Computed values

dissociation of adsorbed Si2H6 into 2 adsorbed SiH3 on Mo(321) at a Br precoverage of 6.3 nm⁻², 1.11 nm² cell by optB88-vdW//rev-vdW-DF2 (remark: the same calculation in rev-vdW-DF2 missed its lab check on clean surfaces' barriers; the layer rearranges into a higher form than its reference, and a lower one may exist; the barrier may be far too high, as the path may not begin at the reactant's lowest pose; only an estimate, as no saddle converged) -> reverse activation barrier from the separately adsorbed products 2.73 eV
clean Si(001)-2×1, band of the Si-H stretch of SiH2 bonded to Cl and Si (2 modes per cell) at the reacting site after the step SiH3Cl(g) → SiH2Cl* + H* (at the two atoms of one dimer (bare Si and bare Si)), 2.4 nm² cell by r2SCAN+rVV10 (remark: not checked against measurements; the product may have lower forms) -> infrared intensity (per cell, field normal to the surface) 23 km/mol
bond scission in SiCl2I* yielding SiCl2* + I* on Si-terminated HfSi(210) (axes chosen so that b < c < a) by harmonic transition-state theory on r2SCAN+rVV10//rev-vdW-DF2 (remark: the same calculation in rev-vdW-DF2 missed its lab check on barriers) -> log10 of the forward rate constant in s⁻¹ (200 °C) 11.7, log10 of the forward rate constant in s⁻¹ (300 °C) 11.8, log10 of the forward rate constant in s⁻¹ (400 °C) 11.9, log10 of the backward rate constant in s⁻¹ (300 °C, per site at unit coverages) 10.0
MgZnO2:Al (Pmc2₁, No. 26) with Al substituting for 3.12% of the Zn (6.6×10²⁰ cm⁻³), ordered alloy, periodic array of neutral dopants, at the undoped r2SCAN lattice, no spin-orbit coupling by r2SCAN (remark: not checked against measurements) -> shift of the valence band edge on doping (aligned at the host's cores) -0.005 eV, spectral weight kept by the valence band edge 92 %, share of the valence band edge on Al 0.0 %, shift of the conduction band edge on doping (aligned at the host's cores) -0.032 eV, spectral weight kept by the conduction band edge 100 %, share of the conduction band edge on Al 0.6 %
polar orthorhombic (Pca21) Hf0.5Zr0.5O2 with Al on 12.5% of the cation sites and Mo on 6.25% of the cation sites, stress-free, one quasi-random Hf13Zr13Al4Mo2O64 cell by r2SCAN+rVV10 -> mean Bader charge of Al 2.59 e, mean Bader charge of Hf 2.73 e, mean Bader charge of Zr 2.69 e, mean Bader charge of Mo 2.85 e, mean Bader charge of O -1.35 e
β-Si3N4(0001) slab terminated by 6.0 OH and 6.0 NH per square nanometer of surface, Mg atom (bonded to 10 C, and to O of the surface) of intact adsorbed MgCp2, coverage 0.67 per nm² by HSE06 ΔSCF on r2SCAN+rVV10 geometries (remark: its lab check passed, but had no case like this; the surface is metastable, as it has a lower form; its calibration, in a metal, may not carry over) -> core-level Mg 2p3/2 binding energy (from the vacuum level of the adsorbate-free surface, calibrated to one measured line) 56.44 eV
cubic Y2O3 [Ia-3], complex formed by nitrogen incorporated on the oxygen sublattice and silicon incorporated on the yttrium sublattice, charge 0, on the Y site with 6 O at 2.25 to 2.33 Å, atom: N with 1 Si at 1.74 Å and 3 Y at 2.43 to 2.48 Å, part of the defect by r2SCAN ΔSCF (remark: such values missed their lab check) -> core-level N 1s binding-energy shift (relative to N on O's site at charge -1) 1.17 eV, initial-state part of the N 1s shift (relative to N on O's site at charge -1) 0.93 eV, final-state (screening) part of the N 1s shift (relative to N on O's site at charge -1) 0.24 eV
Mo3Si [Pm-3n], Fe on Mo's site by optB86b-vdW on r2SCAN geometries -> magnetic moment of Fe 1.53 μB
transition state of the gas-phase oxidative addition Ir(MeCp) + H2S → IrH(MeCp)(SH), triplet path by ωB97X-D3(BJ) -> S-H distance (breaking bond) 1.39 Å, S-H Mayer bond order (breaking bond) 0.83, Ir-S distance (forming bond) 2.32 Å, Ir-S Mayer bond order (forming bond) 0.75, Ir-H distance (forming bond) 2.16 Å, Ir-H Mayer bond order (forming bond) 0.15
α-quartz SiO2 [P3221], Ge on Si's site next to interstitial Li, charge +1, atom: Li with 4 O at 1.93 to 1.98 Å and 2 Si at 2.56 to 2.59 Å, part of the defect by r2SCAN -> Bader charge of Li (ground state) 0.87 e
anatase TiO2 [I41/amd], germanium incorporated on the titanium sublattice, net spin 1 μB at charge +1 and 0 μB at charge 0 by HSE06 (remark: from an extrapolated curve; such barriers missed their lab check, and real ones can be far lower) -> Marcus capture barrier (electron capture at charge +1) 0.61 eV
S out-diffusion at the Ti(0001) surface, 1.9 S atoms/nm², from its most stable site 2.15 to 4.3 Å deep to that up to 2.15 Å deep by r2SCAN+rVV10 + harmonic transition-state theory on rescaled rev-vdW-DF2 geometries and vibrations (remark: not checked against measurements; magnetic, but relaxed without spin) -> log10 of the rate constant in s⁻¹ (200 °C) -5.5, log10 of the rate constant in s⁻¹ (300 °C) -2.3, log10 of the rate constant in s⁻¹ (400 °C) 0.0
Si–O scission (cluster: Si(CH3)2(OH)-OSiH3, model for: low-k OSG, etchant: aq. H2PO4⁻), 3 further explicit waters, etchant at 1 mol/L, an alternative to the lowest path found, direct path with no adduct by ωB97M-V/SMD//B3LYP-D4 (remark: this method missed its lab check) -> Gibbs energy barrier at 25 °C (largest rise from the reactants or any minimum reached first) 99.9 kJ/mol
3/4-ML F-covered GaN(0001) (ML = one F per top Ga), reaction Ga* + F* + Ga(NMe2)3(g) → Ga(NMe2)* + GaF(NMe2)2(g) at a top Ga atom (originally bonded to 3 N and 3 F), 1.40 nm² cell by RPBE//r2SCAN+rVV10 (remark: not checked against measurements; the polar slab has an unscreened field) -> reaction energy of the ligand's uptake -0.40 eV
H-terminated Ge(110) (one H per surface Ge atom), etch step (*Ge)(*GeH)2Ge(OH) + H2O(g) + NH3(g) → (*Ge)(*GeH)Ge(OH)2 + *GeH2 + NH3(g) (H2O breaking the Ge-Ge chain bond, with NH3 as the proton's relay), 1.36 nm² cell by HSE06-D3(BJ)//r2SCAN+rVV10 (remark: r2SCAN+rVV10 missed its lab check on barriers) -> activation barrier (from the adsorbed state) 2.13 eV, transition-state energy (relative to the separated reactants) 1.30 eV, reverse barrier (from the adsorbed products) 0.48 eV
the reaction Al(C2H5)F* → Al(C2H5)* + F* on Al-terminated D023-ZrAl3(110) by harmonic transition-state theory on r2SCAN+rVV10//rev-vdW-DF2 (remark: the same calculation in rev-vdW-DF2 missed its lab check on barriers) -> log10 of the forward rate constant in s⁻¹ (200 °C) 8.0, log10 of the forward rate constant in s⁻¹ (300 °C) 8.9, log10 of the forward rate constant in s⁻¹ (400 °C) 9.6, log10 of the backward rate constant in s⁻¹ (300 °C, per site at unit coverages) 9.5
NiAl [Pm-3m], randomly distributed Sn_Al substitutional defects, 25.0 per 100 lattice sites, or 50% of the Al sites by PBEsol (remark: the lattice partly rebuilt itself on relaxing; a cell changed shape, which a film might not allow) -> density of states at the Fermi level 0.36 states/(eV atom)
amorphous In-Zn oxide (In:Zn = 2:1), O atom (of a hydroxyl; neighbours Zn at 1.99 Å (which has 4 O), In at 2.30 Å (6 O), In at 2.46 Å (6 O); H at 0.983 Å; 0.98 Å from the defect) at interstitial H (charge +1; as a hydroxyl; nearest metals Zn at 2.4 Å, Zn at 2.6 Å, In at 2.7 Å, In at 2.9 Å and In at 2.9 Å) by r2SCAN (remark: such values missed their lab check; a learned potential made the glass) -> quadrupole coupling C_Q of ¹⁷O -5.25 MHz, field-gradient asymmetry η 0.43
the gas-phase oxidative addition TaHCp2 + HCl → TaH2Cp2Cl by PW6B95-D3(BJ)//ωB97X-D3(BJ) (remark: the same calculation in ωB97M-V missed its lab check on transition metals' reaction enthalpies; strong spin-orbit coupling is left out; the path may end in a higher isomer of the product) -> reaction enthalpy at 298 K -200.4 kJ/mol
gas-phase ligand exchange Hf(N(CH3)2)4 + AlCl3 → Hf(N(CH3)2)3Cl + Al(N(CH3)2)Cl2 by ωB97X-D3(BJ) -> Hf-N distance (reacting bond in the first reactant) 2.05 Å, Hf-N Mayer bond order (reacting bond in the first reactant) 1.04, Hirshfeld charge on the Hf in the first reactant 0.70 e, Al-Cl distance (reacting bond in the second reactant) 2.07 Å, Al-Cl Mayer bond order (reacting bond in the second reactant) 1.27, Hirshfeld charge on the Al in the second reactant 0.54 e
perovskite BaTiO3:Na,Nb (4 Na_Ba + 4 Nb_Ti per 8 f.u.), one quasi-random cell, stress-free, space group Cc, pseudocubic axes a ≤ b ≤ c by LDA (remark: the same calculation in r2SCAN+rVV10 missed its lab check; the cell is polar, so this may be a frozen ferroelectric's response) -> soft-mode frequency along a 68 cm-1, soft-mode frequency along b 83 cm-1, soft-mode frequency along c 83 cm-1, soft-mode share of the ionic permittivity along a 0.19, soft-mode share of the ionic permittivity along b 0.13, soft-mode share of the ionic permittivity along c 0.13
thermal ALD of CuAl on Al/Cu-terminated η2-CuAl(001) (axes b < c < a) from [Cu(Me-amd)]2, then Al(CH3)2Cl, then H2, doses: 10 Pa for 2 s then 100 Pa for 10 s then 100 Pa for 10 s, with 5 s purges, Me-amd: N,N'-dimethylacetamidinate by a mean-field microkinetic model on RPBE//rev-vdW-DF2 (worse than guessing on published processes) (remark: this model missed its lab check; growth from the precursor alone may be false; the precursor already loosens a ligand as it lands; the model has no sink for the precursor's carbon, so any that stays limits growth; saturation is unsure, as dense layers rebuild the surface; self-limited growth, off the film's composition, with solid C favoured) -> net Al growth per cycle (200 °C) 0.057 atoms/nm², net Cu growth per cycle (200 °C) 3.0 atoms/nm²
fluorinated monoclinic HfO2(-111), with 18.3 F per nm², ligand transfer F* + SiFCl3 → Cl* + SiF2Cl2, which hands Cl to a top Hf atom (originally bonded to 5 F and 3 O), 1.31 nm² cell by r2SCAN+rVV10 (remark: the starting site has a lower form; the surface is metastable, as it has a lower form) -> zero-point correction to the activation barrier (from the adsorbed state) 0.01 eV, zero-point correction to the transition-state energy (relative to the separated reactants) 0.02 eV, zero-point correction to the adsorption energy before reaction 0.02 eV
amorphous In-Ga-Zn oxide (In:Ga:Zn = 5:1:6), O atom (bonded to 2 In, 1 Ga and 1 Zn; 2.40 Å from the defect) at an O vacancy holding one H (charge -1; as H on metal; the missing O was bonded to 3 In and 1 Ga; nearest metals In at 2.2 Å, In at 2.6 Å, Ga at 2.7 Å, In at 2.8 Å and In at 3.3 Å) by LAK on r2SCAN geometries (remark: such values missed their lab check; a learned potential made the glass; it may ionize in a larger cell; metals trap two of the electrons, and in HSE06 such forms are almost never as stable as charge +1) -> quadrupole coupling C_Q of ¹⁷O -3.32 MHz
H occupying a subsurface interstitial site under ferromagnetic Ni(111), the most weakly bound atom of an adsorbed layer of 14.7 H atoms/nm² (7 per cell), with the others left on the surface, most stable site 2.15 to 4.3 Å deep by RPBE on rescaled rev-vdW-DF2 geometries (remark: the same calculation in rev-vdW-DF2 missed its lab check on pure metals) -> energy relative to H on the surface 0.57 eV
clean (110) surface of InP, surface In atom (bonded to 3 P, and to O of the adsorbate; 0.5 Å below the adsorbate-free surface's top heavy atom) beside intact adsorbed H2O2, coverage 0.68 per nm² by r2SCAN on r2SCAN+rVV10 geometries (remark: at best metastable, as a reacted form is lower) -> Bader charge of In (ground state) 1.00 e, Bader charge of In (with the core hole, counting its charge) 1.16 e
h-BN [P63/mmc], Si on B's site next to a vacancy of B, at the measured lattice, charge -1, spin 1/2, about C1 symmetry, nucleus: N with 2 B at 1.40 Å, with the most spin by PBEsol on HSE06 geometries -> isotropic ¹⁴N hyperfine coupling a 81.1 MHz, axial ¹⁴N hyperfine coupling b (A∥ = a + 2b) 25.4 MHz, quadrupole coupling eQVzz/h of ¹⁴N 1.32 MHz, net spin on the atom (in its Voronoi cell) 0.524 electrons
H-containing P_Si complex near the SiO2/Si(001) interface (model no. 3), 3.4 Å into the Si from interface 1 by r2SCAN (remark: one site in one model; a metastable level in HSE06; the same calculation in HSE06 missed its lab check) -> transition level above valence band of Si (+2/+1) 0.18 eV
the reaction Si2H6* + Cl* → SiH3SiH2* + HCl* on Ru(0001) precovered with 5.9 Cl per nm², 1.02 nm² cell by r2SCAN+rVV10//rev-vdW-DF2 (remark: not checked against measurements; an adsorbate has partly split; it may split as it lands) -> reaction energy (each species adsorbed separately) 0.40 eV
Ta at the fcc Cu Σ27(115)[1-10] symmetric tilt grain boundary, one solute atom per 1.00 nm² by r2SCAN (remark: this method missed its lab check) -> segregation energy from a substitutional site in bulk Cu (negative if bound) (most stable site) -0.57 eV
zinc-blende GaAs [F-43m], complex formed by antisite arsenic on the gallium sublattice and a hydrogen interstitial, net spin 1 μB at charge 0 and 0 μB at charge -1 by HISS (remark: one charge is never the lowest (negative U)) -> mass-weighted displacement ΔQ between the charge states (0/-1) 1.48 amu^½ Å, largest displacement of an atom between the charge states (0/-1) 0.06 Å
gaseous Ru(allyl)2, name: bis(allyl)ruthenium by G0W0@ωB97X-D3(BJ)//ωB97X-D3(BJ) (remark: not checked against measurements; a ground state's spin is unsure) -> binding energy of occupied level 13 (counted from the highest, with levels of like energy grouped) 18.4 eV, binding energy of occupied level 14 (counted from the highest, with levels of like energy grouped) 21.4 eV, binding energy of occupied level 15 (counted from the highest, with levels of like energy grouped) 24.8 eV